* Sr2Ga2TaSbO10 [P-1]: HSE06 hybrid DFT calculated band gap 4.83 eV
* BaPd<sub>3</sub>Au<sub>2</sub> [No. 191]: r2SCAN, from the Fermi surface average plasma frequency 3.70 eV
* Pr<sub>4</sub>Co<sub>2</sub>Sn<sub>5</sub> [No. 12], gap: HSE06, wavelength: 365, period: 100, width: 30, height: 150: r2SCAN, with independent particles thin-film refractive index (n) at λ = 365 nm 2.72, film extinction coefficient at 365 nm 2.43
* Ca<sub>2</sub>MnGaO<sub>5</sub> [No. 62]: r2SCAN meta-GGA heat of formation -2.66 eV atom⁻¹
* Zn<sub>3</sub>Se<sub>2</sub>S [No. 9]: r2SCAN meta-GGA largest principal value of the r2SCAN BTE lattice thermal conductivity tensor at 300 K 15.59 W m⁻¹ K⁻¹, r2SCAN isotope effect P = (κ<sub>pure</sub> − κ<sub>nat</sub>)/κ<sub>nat</sub> on the lattice thermal conductivity at 300 K 3.83 %
* Rb<sub>2</sub>MnCl<sub>6</sub> [No. 225]: r2SCAN meta-GGA (remark: without scattering by spins) r2SCAN-BTE κ<sub>l</sub> ∥ a at 300 K 0.76 W m⁻¹ K⁻¹, r2SCAN lattice thermal conductivity κ<sub>L</sub> in the b direction at 300 K from the phonon Boltzmann equation 0.76 W m⁻¹ K⁻¹, lattice thermal conductivity κ<sub>L</sub> in the c direction at 300 K from the phonon BTE with the r2SCAN functional 0.76 W m⁻¹ K⁻¹, κ<sub>L</sub> (avg., isotopically pure, 300 K, r2SCAN-BTE) 0.76 W m⁻¹ K⁻¹, largest principal value of the r2SCAN BTE lattice thermal conductivity tensor at 300 K 0.76 W m⁻¹ K⁻¹
* calcite-type AlBO<sub>3</sub>: r2SCAN0 calculated direct gap E<sub>g</sub>^dir 9.52 eV, D<sub>calc</sub> 3.67 g/cm^3, decomposition energy ΔE<sub>d</sub> (compound minus competing phases) 2 meV/atom
* kyawthuite (BiSbO<sub>4</sub>): r2SCAN meta-GGA mean sound velocity (Debye average) 2.98 km s⁻¹, maximum sound velocity over all directions 6.19 km s⁻¹, minimum acoustic velocity v<sub>min</sub> over all propagation directions 1.88 km s⁻¹, longitudinal acoustic impedance of the polycrystalline aggregate 39.2 MRayl, minimum lattice thermal conductivity at 300 K (Cahill model) 0.93 W m⁻¹ K⁻¹
* Zr<sub>5</sub>AlSn<sub>2</sub> [No. 140], (100) surface plane: DFT (PBEsol) E<sub>vac</sub> − E<sub>F</sub> 4.08 eV
* YInTe<sub>3</sub> [No. 160]: HSE06 hybrid DFT calculated band gap 0.64 eV
* BaCuSiTe<sub>3</sub> [No. 7]: r2SCAN+rVV10 r2SCAN-BTE κ<sub>l</sub> ∥ a at 300 K 0.50 W m⁻¹ K⁻¹, r2SCAN lattice thermal conductivity κ<sub>L</sub> in the b direction at 300 K from the phonon Boltzmann equation 0.48 W m⁻¹ K⁻¹, lattice thermal conductivity κ<sub>L</sub> in the c direction at 300 K from the phonon BTE with the r2SCAN functional 0.47 W m⁻¹ K⁻¹, Λ at κ<sub>cum</sub>/κ<sub>L</sub> = 0.5 (r2SCAN phonon BTE, 300 K) 21.4 nm, κ<sub>L</sub> (avg., isotopically pure, 300 K, r2SCAN-BTE) 0.49 W m⁻¹ K⁻¹, fractional four-phonon contribution to the inverse lifetime of heat-carrying phonons at 300 K from Boltzmann transport theory at the r2SCAN level 11.6 %
* SrCo2In9 [P6/mmm], (20-21) surface, no spin: DFT (PBEsol) surface energy 0.75 J m-2
* Cu<sub>2</sub>CdSiSeS<sub>3</sub> [No. 8]: phonons at Γ and the response to a field (r2SCAN) ε<sub>static</sub> as supplied to AMSET 9.9, effective energy of the polar optical phonons 27 meV
* In3AlSb4 [P-43m]: r2SCAN+rVV10 cell volume per atom 33.2 Å³/atom
* TlMn<sub>2</sub>S<sub>4</sub> [No. 10]: r2SCAN+U D<sub>calc</sub> 4.53 g/cm^3, decomposition energy ΔE<sub>d</sub> (compound minus competing phases) 112 meV/atom, total density of states (TDOS) at E<sub>F</sub> 0.41 per eV per atom
* Tm<sub>2</sub>CdIn<sub>5</sub> [No. 123]: r2SCAN meta-GGA cell volume per atom 23.5 Å³/atom
* AgIn<sub>3</sub>P<sub>2</sub>Te<sub>2</sub> [No. 115]: AMSET without the carriers' screening of phonons (r2SCAN's bands fitted to HSE06's, with spin-orbit coupling) Fröhlich scattering fraction for holes in the impurity-free crystal at 300 K 95 %, best-to-worst-axis S²σ ratio at 300 K from AMSET, at the hole concentration that maximises the best-axis S²σ 23.0, peak thermoelectric power factor (PF) for holes along the most favorable axis calculated with AMSET at 300 K 9.1 μW/(cm K²), AMSET electrical conductivity at 300 K for a hole concentration of 10¹⁹ cm⁻³ 148 S/cm, hole mobility at p = 10¹⁹ cm⁻³ and 300 K (AMSET) 92 cm2/V·s
* PbCd<sub>2</sub>O<sub>4</sub> [No. 74]: Boltzmann equation in the hybrid HSE06 off-diagonal fraction κ<sub>OD</sub>/κ<sub>L</sub> at 300 K from phonon Boltzmann transport at the HSE06 level 3.00 %, lattice thermal conductivity anisotropy ratio κ<sub>max</sub>/κ<sub>min</sub> at 300 K (BTE, HSE06) 1.25, HSE06-BTE phonon thermal conductivity at 300 K, minimised over all directions 8.51 W m⁻¹ K⁻¹, HSE06-BTE average phonon linewidth normalized by frequency at 300 K 2.30 %, average lattice thermal conductivity at 300 K from the Boltzmann transport equation (HSE06) 9.43 W m⁻¹ K⁻¹, orientation-averaged phonon thermal conductivity at 300 K for a crystallite size of 20 nm, calculated with the HSE06 hybrid functional 2.58 W m⁻¹ K⁻¹
* LuCuO2 [R-3m], temperature: 300, mass of: Lu, mass: 45.0: Boltzmann equation in r2SCAN, with Lu's mass set to 45 average lattice thermal conductivity at 300 K (BTE, r2SCAN) with the atomic mass of one element changed 21.72 W m⁻¹ K⁻¹, lattice thermal conductivity along the most conductive direction at 300 K (BTE, r2SCAN, atomic mass of one element changed) 25.71 W m⁻¹ K⁻¹, minimum over directions of the lattice thermal conductivity κ<sub>l</sub> at 300 K from r2SCAN Boltzmann transport with mass substitution on one element 19.72 W m⁻¹ K⁻¹, ratio of maximum to minimum directional lattice thermal conductivity at 300 K from the Boltzmann transport equation with r2SCAN and an altered atomic mass for one element 1.30, direction-averaged κ<sub>L</sub> at 300 K without isotope scattering (r2SCAN phonon BTE, modified atomic mass for one element) 22.41 W m⁻¹ K⁻¹, r²SCAN BTE mode-averaged phonon linewidth normalized by frequency at 300 K with mass substitution on one element 1.20 %
* MgAg<sub>4</sub>In [No. 12]: r2SCAN meta-GGA cell volume per atom 18.2 Å³/atom
* HfAg<sub>3</sub> [No. 59], (001) surface plane: r2SCAN meta-GGA surface energy 1.35 J m-2
* K<sub>4</sub>ZnAs<sub>2</sub> [No. 166]: r2SCAN+rVV10 largest principal value of the r2SCAN BTE lattice thermal conductivity tensor at 300 K 1.43 W m⁻¹ K⁻¹
* ordered In<sub>0.5</sub>Al<sub>0.5</sub>Sb [No. 115]: fully quasi-harmonic phonons in HSE06 (with r2SCAN's k-mesh correction) HSE06 fully quasi-harmonic mean linear CTE at 300 K 5.2 ppm/°C
* Na<sub>2</sub>AgP [No. 63]: HSE06 hybrid DFT calculated direct gap E<sub>g</sub>^dir 1.31 eV
* CoTaTe<sub>5</sub> [No. 63]: r2SCAN+rVV10 incompressibility 42 GPa
* Zr<sub>3</sub>Co<sub>3</sub>In [No. 63]: r2SCAN meta-GGA D<sub>calc</sub> 7.99 g/cm^3, decomposition energy ΔE<sub>d</sub> (compound minus competing phases) 135 meV/atom, cohesive energy 5.01 eV atom⁻¹, total density of states (TDOS) at E<sub>F</sub> 0.61 per eV per atom
* Hf<sub>4</sub>CN [No. 109]: r2SCAN+rVV10 calculated band gap 0.00 eV
* In<sub>2</sub>SnO<sub>4</sub> [No. 40]: TASK calculated difference between the minimum direct gap and the fundamental gap with the TASK functional 0.05 eV
* HfNiGa [No. 189]: r2SCAN meta-GGA cell volume per atom 15.2 Å³/atom
* Sc<sub>2</sub>PtGe [No. 11]: r2SCAN meta-GGA D<sub>calc</sub> 7.78 g/cm^3, decomposition energy ΔE<sub>d</sub> (compound minus competing phases) -25 meV/atom, cohesive energy 5.55 eV atom⁻¹, total density of states (TDOS) at E<sub>F</sub> 0.12 per eV per atom
* Ba<sub>5</sub>LaO<sub>6</sub> [No. 12]: r2SCAN meta-GGA cell volume per atom 20.4 Å³/atom
* RhAs<sub>2</sub> [No. 14]: HSE06 hybrid DFT calculated direct gap E<sub>g</sub>^dir 0.75 eV, calculated fundamental gap including spin–orbit effects 0.69 eV; vs experiment: optical gap 1.15 eV (300 K, direct)